According to r2SCAN+rVV10, a slab model of the orthorhombic Pca21 Hf0.5Zr0.5O2 (111) surface (free-standing, 5 cation layers) (polar axis c, Hf and Zr in alternate planes, with 1 × (O replaced by N on the positive face and O replaced by F on the negative face) per 45 Å² cell) (remark: not checked against measurements) has a mean bond length of N bound to 4 cations (inside the film) of 2.13 Å and a mean Bader charge of N bound to 4 cations (inside the film) of -1.64 e.